First-principles data

Compound & Symmetry & Case & Method & Remark & Result \\
\hline
RbKO2 & Aem2 & 1 + 1 superlattice & PBEsol+D3(BJ) & - & median energy of optical transitions 9.278 eV \\
CdHgMg4S2Te3Se & Cm & 1 + 1 superlattice & DFT (PBEsol) & - & enthalpy of formation -0.81 eV/atom \\
Ca2PN3 & Cmc2_1, #36 & - & r2SCAN+rVV10 & - & onset of the high-absorption region (α ≥ 10/μm) 3.744 eV; reflectance R at λ = 589 nm 14.20 %; 589 nm refractive index 2.209; k (589 nm) 0.000; 193 nm refractive index 2.401; k (193 nm) 1.035 \\
Nb2Pd3Pt3 & Pmmm, #47 & (1,1) superlattice & BLYP & - & density of states N(E) averaged over approximately E_F ± 0.4 eV 0.538 states/eV per atom \\
MgPb2SnS4 & C2/m & - & DFT (PBEsol) & - & enthalpy of formation -0.72 eV/atom \\
RhPtAg & P2/m, #10 & (1,1) superlattice & DFT (r2SCAN) & - & density of states N(E) averaged over approximately E_F ± 0.4 eV 1.177 states/eV per atom; isotropic shear modulus μ (Hill approximation) 70.58 GPa; E_VRH 189.3 GPa; Poisson's ratio from the Hill-averaged bulk and shear moduli 0.341; longitudinal wave speed c_L in a polycrystal 4.465 km/s; transverse wave speed c_T in a polycrystalline solid 2.192 km/s \\
CoNiCuSn & Pm & 2 + 2 superlattice & DFT (PBEsol) & - & mass per unit volume 9.778 g/cm³; mean nearest-neighbour (NN) spacing 2.522 Å; unit cell dimension a 5.248 Å; b 4.214 Å; lattice constant c 9.212 Å; interaxial angle β in the conventional cell 90.14 degrees \\
Eu2Li2Te2HF & P21/m & 2 + 2 superlattice & mBEEF & - & net magnetization 1.75 μB per atom \\
BaSrAu3Al4As & Pmm2 & 1 + 1 superlattice & DFT (LDA) & - & density of states N(E) averaged over approximately E_F ± 0.4 eV 0.477 states/eV per atom \\
TaSeS & Cm, #8 & - & rev-vdW-DF2 & doubtful: it includes the strain energy of another functional's geometry & enthalpy of formation -1.04 eV/atom \\
NpAlGa & P6/mmm, #191 & (1,1) superlattice & DFT (PBEsol) & - & transverse wave speed c_T in a polycrystalline solid 2.063 km/s; Debye temperature from elastic constants 261.3 K \\
HfRh2As2 & P-3m1, #164 & - & MVS & - & density of states N(E) averaged over approximately E_F ± 0.4 eV 0.507 states/eV per atom \\